Computed values

1. Hf3Zr4N7 (R3), O replacing N (site 2 of 3), 1 of 14 replaced: DFT-r2SCAN electronic density of states near the Fermi level (within about 0.4 eV) 0.318 states/eV per atom
2. Co3Zn (11-20) (P-6m2), film thickness 7.5 Å: HSE12s (remark: doubtful: the cells may be in different spin or electronic states, so their differences needn't come from the stated change) WF 4.24 eV
3. Pb2CdSeTe2 (P-3m1), As replacing Te, 1 of 8 replaced: DFT-r2SCAN cell parameter a 4.414 Å, cell length c 10.69 Å, mean dopant-site bond length (CN = 6) 2.956 Å, ΔV_atom/V_atom -2.110 %
4. CsLiTlBi (11-20) (R3m), film thickness 7.3 Å: HSE12 computed energy band gap 0.91 eV